{"formula": "BaSr4In5", "sg": "P4/mmm", "xc": "r2SCAN", "remark": "metallic, and in good metals electrons carry most of the heat", "bulk over shear modulus": 1.28, "longitudinal sound speed [km/s]": 3.23, "transverse sound speed [km/s]": 2.00, "mean sound speed [km/s]": 2.21, "Debye temperature [K]": 201, "minimum lattice thermal conductivity [W/(m K)]": 0.38}
{"formula": "T-La2CuO4", "sg": "I4/mmm", "xc": "r²SCAN shifted to the HSE06 gap", "onset of direct absorption at 1 per μm [eV]": 3.19, "calculated onset above band gap [eV]": 0.42, "onset of direct absorption at 10 per μm [eV]": 3.31, "direct absorption at 589 nm [per μm]": 0.00, "efficiency of an ideal solar cell 0.5 μm thick by direct absorption [%]": 2.4}
{"formula": "Zn₄Zr", "sg": "Fm3̄m", "xc": "r2SCAN", "nearest neighbours (Zn–Zn) [Å]": 2.52, "nearest neighbours (Zr–Zn) [Å]": 2.72}
{"formula": "Bi₄Se₃Te₃", "sg": "R3m", "xc": "r²SCAN+rVV10 shifted to the HSE06 gap", "refractive index at long wavelengths": 4.47, "electronic permittivity": 20.0, "refractive index at 589 nm": 6.42, "birefringence at long wavelengths": 0.274, "birefringence at 589 nm": 1.291, "onset of direct absorption at 1 per μm [eV]": 0.89}
{"formula": "K4OsO4", "sg": "I4/m", "xc": "r2SCAN", "Curie Weiss temperature [K]": -13}
{"formula": "Cs3Cd2SnCl9", "sg": "P-3m1", "xc": "r²SCAN+rVV10", "electron mass (in the ab plane) [m_e]": 0.34, "electron mass (along c) [m_e]": 0.27}
{"formula": "RhSi₃Ti₃", "sg": "Cmcm", "xc": "r2SCAN", "absorption of a small sphere in water (400 to 700 nm) [μm²/μm³]": 16, "absorption of a small sphere in water (700 to 1350 nm) [μm²/μm³]": 5.2}
{"formula": "AgBa₂Ga₄Ge₃", "sg": "P4̄m2", "xc": "r2SCAN", "plasma frequency [eV]": 3.63, "rms Fermi velocity [×10⁵ m/s]": 5.43, "resistivity times mean free path [×10⁻¹⁶ Ω m²]": 24.1, "lowest plasma frequency [eV]": 1.47, "highest plasma frequency [eV]": 4.32, "resistivity times mean free path along best axis [×10⁻¹⁶ Ω m²]": 17.7}
{"formula": "ZrNbO4", "sg": "C2/m", "xc": "r2SCAN", "bulk modulus [GPa]": 182}
{"formula": "MgSe₂Zn", "sg": "P3m1", "xc": "r²SCAN+rVV10", "gap slope with pressure [meV/GPa]": 66.4, "calculated gap slope with log volume [eV]": -3.84, "calculated least direct gap slope with log volume [eV]": -3.84, "hydrostatic bulk modulus [GPa]": 57.8}
{"formula": "BaCaAg2P2", "sg": "P-3m1", "xc": "r²SCAN shifted to the HSE06 gap", "calculated onset above band gap [eV]": 0.51, "onset of direct absorption at 10 per μm [eV]": 1.87, "direct absorption at 589 nm [per μm]": 16, "efficiency of an ideal solar cell 0.5 μm thick by direct absorption [%]": 11.6}
{"formula": "Ti", "sg": "P6₃/mmc", "xc": "r2SCAN", "remark": "metallic, and in good metals electrons carry most of the heat", "bulk over shear modulus": 2.50, "longitudinal sound speed [km/s]": 6.04, "transverse sound speed [km/s]": 3.09, "mean sound speed [km/s]": 3.46, "Debye temperature [K]": 397, "minimum lattice thermal conductivity [W/(m K)]": 1.0, "experimental value": "Ti (hcp, P63/mmc): Debye temperature = 426 K (0 K, calorimetric); Ti (phase not stated): longitudinal speed of sound = 6070 m/s (polycrystal, 293 K, isotropic, unbounded solid), transverse speed of sound = 3125 m/s (polycrystal, 293 K, isotropic, unbounded solid)"}